Computed values

| Formula | Space group | System | Theory | Remark | Result |
|---|---|---|---|---|---|
| non-crystalline In–Ga–Zn oxide with [In]:[Ga]:[Zn] = 2:3:1 | - | metal atom (of those within 4 Å) whose 1s level changes most at an O vacancy (charge +2) | LAK ΔSCF on r²SCAN geometries | not checked against measurements; a learned potential made the glass; some sites include a lasting rearrangement of the glass | Ga 2p binding energy shift scatter (1σ, 18 sites where the selected atom is Ga) 0.37 eV; In 3d binding energy shift scatter (1σ, 14 sites where the selected atom is In) 0.37 eV; Zn 2p binding energy shift scatter (1σ, 4 sites where the selected atom is Zn) 0.42 eV |
| a Si vacancy near the interface of Al2O3 on 4H-SiC(0001) | - | 4.0 Å into the 4H-SiC from interface 2, the C face, (000-1), of 4H-SiC against Al2O3, at a site bonded to 4 C | HSE | one site in one model; the defect moves or rebonds away from this site; includes a wider rearrangement of the stack; involves a charge that breaks a bond of the interface's own; not converged with the cell's size; this method missed its lab check | defect level (+2/-2) above E_V of 4H-SiC 1.18 eV; E_CBM − ε(+2/-2) in 4H-SiC 1.95 eV; (+2/-2) charge transition level above the VBM of amorphous Al2O3 3.71 eV; E_C − E_t (+2/-2, a-Al2O3) 1.73 eV; defect level (-2/-3) above E_V of 4H-SiC 2.41 eV; E_CBM − ε(-2/-3) in 4H-SiC 0.72 eV |
| Aurivillius-phase SrBi2Ta2O9 | Cmc21 | Ba on Bi's site | r²SCAN | this charge state isn't settled | Bader charge on Ba for defect charge state q = +3 1.63 e; Bader charge on Ba for defect charge state q = -1 1.62 e |
| zincblende GaP | - | Os(Ga), net spin 2 μB at charge -1 and 3 μB at charge -2 | HSE | the spin is unsure; such values missed their lab check | luminescence band width at 0 K for capture of a hole by the defect with charge -2 0.14 eV |